DFT results

tetragonal NaCdSbS4 (#82)
functional: r2SCAN meta-GGA
net magnetic moment: 0.0 μB/atom